DFT results

[r²SCAN+SOC] RbKMg2H6 (space group P4/mmm), Na substituting for K, 1 in 4: substitution energy = 0.49 eV
[HSE06] HgIn2Se2Te2 (space group C2), Ga substituting for In (site 1 of 2), 1 in 10: substitution energy = 0.00 eV
[PET-MAD-S 1.6 (machine-learned potential)] C2MoNb2Ta (space group No. 156), N-for-C substitution (NC) (next to 6 Nb), 1 in 8: substitution energy = -1.04 eV
[r²SCAN] LiNbO2 (space group P63/mmc), Ga substituting for Nb, 1 in 8: substitution energy = 5.09 eV